{"formula": "reaction Si2H6* → 2 SiH3* on Si-terminated tetragonal WSi2(112) precovered with 14.5 Si per nm²", "case": "1.24 nm² cell", "xc": "rev-vdW-DF2", "remark": "the layer rearranges into a lower form than its reference; the search may have missed a lower arrangement of the layer", "TS bond distance of the cleaving Si–Si bond [Å]": 2.52, "TS imaginary mode frequency with a frozen slab (absolute value) [cm^-1]": 154, "transition-state net Bader charge of the adsorbate [e]": 0.04, "ZPE difference between transition state and initial state [eV]": -0.01}